| Crystal | Case | Functional | Remark | (+4/+3) charge transition level above the a-In3GaZn2O8 VBM [eV] |
|---|---|---|---|---|
| an O vacancy with added S near the interface of amorphous HfO2 on amorphous In3GaZn2O8 | 0.5 Å into the amorphous In3GaZn2O8 from interface 1 | TASK | one site in one model; a metastable level in HSE06; the glass itself may hold the carrier; includes a wider rearrangement of the stack; the same calculation in HSE06 missed its lab check | 1.86 |